indium gallium nitride (InGa3N4) in P-4m2, tetragonal (+2.4% (001) biaxial strain) was studied in PBEsol, where its ε_zz (z normal to the (001) plane) equals -2.802 %.

Within r²SCAN, Y2VPO8 in I-4m2, tetragonal (-3% (001) biaxial strain) is found to have an ε_zz (z normal to the (001) plane) of 1.844 %.

chalcopyrite copper indium diselenide (+1% (001) biaxial strain) was studied in PBE, where its ε_zz (z normal to the (001) plane) equals -1.272 %.

copper(I) sulfide (Cu2S) in I41/amd, tetragonal (+2.25% (001) biaxial strain) was studied in PBEsol, where its ε_zz (z normal to the (001) plane) equals -2.828 %.